Computed values

[DFT-r2SCAN] 4H-SiC, (Mg_Si–N_C) defect complex, most stable configuration of each charge state (remark: not checked against measurements): relaxation volume (charge -1, Fermi level at the valence band top) = 4.3 Å³, relaxation volume (charge -1, Fermi level at the conduction band bottom) = 4.0 Å³, slope of the formation energy with tensile biaxial strain in the (001) plane (charge -1, Fermi level at the valence band top) = -104 meV/%, slope of the formation energy with tensile strain under uniaxial stress along [100] (charge -1, Fermi level at the valence band top, minimum over orientations) = -47 meV/%, slope of the formation energy with tensile strain under uniaxial stress along [100] (charge -1, Fermi level at the valence band top, maximum over orientations) = -31 meV/%
[DFT-HSE06] sphalerite ZnSe, (Vac_Se–Vac_Se) defect complex, most stable configuration of each charge state (remark: not checked against measurements): relaxation volume (charge +2, Fermi level at the valence band top) = 9.3 Å³, relaxation volume (charge +2, Fermi level at the conduction band bottom) = 32.4 Å³, slope of the formation energy with tensile biaxial strain in the (001) plane (charge +2, Fermi level at the valence band top, minimum over orientations) = -70 meV/%, slope of the formation energy with tensile biaxial strain in the (001) plane (charge +2, Fermi level at the valence band top, maximum over orientations) = 10 meV/%, slope of the formation energy with tensile strain under uniaxial stress along [110] (charge +2, Fermi level at the valence band top, minimum over orientations) = -36 meV/%, slope of the formation energy with tensile strain under uniaxial stress along [110] (charge +2, Fermi level at the valence band top, maximum over orientations) = 41 meV/%
[DFT-HSE06] monoclinic HfO2, (Ba_Hf–Cu_i) defect complex, most stable configuration of each charge state (remark: not checked against measurements): relaxation volume (charge 0) = 26.1 Å³
[DFT-HSE06] B1 MgO, Re_Mg, most stable configuration of each charge state (remark: not checked against measurements): relaxation volume (charge +2, Fermi level at the valence band top) = 5.9 Å³, relaxation volume (charge +2, Fermi level at the conduction band bottom) = 26.6 Å³
[DFT-HSE06] α-Al2O3 [No. 167], (C_Al–Y_Al) defect complex, most stable configuration of each charge state (remark: not checked against measurements): relaxation volume (charge 0) = 13.7 Å³
[DFT-r2SCAN] alpha-quartz SiO2 [No. 154], (Al_Si–Ga_Si) defect complex, most stable configuration of each charge state (remark: not checked against measurements): relaxation volume (charge -1, Fermi level at the valence band top) = 16.9 Å³, relaxation volume (charge -1, Fermi level at the conduction band bottom) = 2.0 Å³
[DD-r2SCAN] A-La2O3, (Hf_La–Hf_La) defect complex, most stable configuration of each charge state (remark: depends on the cell's size; not checked against measurements): relaxation volume (charge +2, Fermi level at the valence band top) = -6.4 Å³, relaxation volume (charge +2, Fermi level at the conduction band bottom) = -5.4 Å³, slope of the formation energy with tensile biaxial strain in the (001) plane (charge +2, Fermi level at the valence band top) = 318 meV/%, slope of the formation energy with tensile strain under uniaxial stress along [100] (charge +2, Fermi level at the valence band top, minimum over orientations) = 50 meV/%, slope of the formation energy with tensile strain under uniaxial stress along [100] (charge +2, Fermi level at the valence band top, maximum over orientations) = 68 meV/%
[DFT-r2SCAN] Ta2C [P-3m1], O migration by the interstitial mechanism, at the highest saddle for diffusion within the (001) plane, O next to 3 Ta and 1 C (remark: rough, from a coarse k-mesh): relaxation volume = 8.1 Å³